{"formula": "Ga2Se2Te", "sg": "I41md", "case": "Al on the Ga site, 1 in 12", "xc": "PBEsol", "substitution energy [eV]": -0.50}
{"formula": "Mo2NaO8Rb3", "sg": "P-3m1", "case": "W on the Mo site, 1 in 6", "xc": "r2SCAN", "remark": "doubtful", "substitution energy [eV]": -0.61}
{"formula": "chalcopyrite AlCuSe2", "case": "Pd on the Cu site, 1 in 16", "xc": "SevenNet-0+D3(BJ) (machine-learned potential)", "substitution energy [eV]": 0.38}
{"formula": "Ni4AgCu4Sn3", "sg": "Cm", "case": "Al substituting for Sn (next to 2 Ag, 6 Cu and 4 Ni), 1 in 9", "xc": "optPBE-vdW", "substitution energy [eV]": -0.91}
{"formula": "MgCd5Te6", "sg": "P-4m2", "case": "I substituting for Te (site 1 of 3), 1 in 12", "xc": "HSE06", "substitution energy [eV]": 1.34}
{"formula": "FeIn5La", "sg": "P4/mmm", "case": "Pb on the In site (12-fold site), 1 in 20", "xc": "HSE06", "remark": "not the ground state; doubtful: it includes the strain energy of another functional's geometry", "substitution energy [eV]": -0.07}
{"formula": "GeLa2Rh3", "sg": "P63/mmc", "case": "Sb on the Ge site, 1 in 6", "xc": "vdW-DF2", "remark": "doubtful: it includes the strain energy of another functional's geometry", "substitution energy [eV]": -0.04}
{"formula": "S3SeTaW", "sg": "P1", "case": "Cl on the Se site (next to 2 Ta and 1 W), 1 in 4", "xc": "SOGGA", "remark": "doubtful: it includes the strain energy of another functional's geometry", "substitution energy [eV]": -0.89}
{"formula": "AgO3Te", "sg": "P21/m", "case": "Br on the Te site (6-fold site), 1 in 8", "xc": "r2SCAN", "substitution energy [eV]": 6.38}
{"formula": "LaNbO4", "sg": "I41/a", "case": "Re on the Nb site, 1 in 8", "xc": "r²SCAN+rVV10", "substitution energy [eV]": 5.66}
{"formula": "CdZn3Se4", "sg": "P-4m2", "case": "P substituting for Se (next to 4 Zn), 1 in 16", "xc": "PBEsol", "substitution energy [eV]": 1.83}
{"formula": "CsCuBi2S4", "sg": "P21/m", "case": "Te substituting for S (next to 4 Bi), 1 in 16", "xc": "r2SCAN", "remark": "doubtful: the cells may differ in a second way, such as a distortion that only some of them made, so their differences needn't come from the stated change", "substitution energy [eV]": 0.51}
{"formula": "P3Sc4Te", "sg": "P63/mmc", "case": "Se on the P site (site 1 of 2), 1 in 18", "xc": "LDA", "remark": "doubtful: it includes the strain energy of another functional's geometry", "substitution energy [eV]": -0.71}
{"formula": "karrooite (MgO5Ti2)", "sg": "Cmcm", "case": "Ir on the Mg site, 1 in 6", "xc": "r2SCAN", "remark": "doubtful", "substitution energy [eV]": 8.03}
{"formula": "Zr3CAs", "sg": "Cmcm", "case": "Al substituting for As, 1 in 6", "xc": "HSE06", "substitution energy [eV]": 2.56}
{"formula": "AuSb3Sn4", "sg": "Pmn21", "case": "Li on the Sn site (site 1 of 3), 1 in 16", "xc": "HSE06", "remark": "doubtful: it includes the strain energy of another functional's geometry", "substitution energy [eV]": -0.66}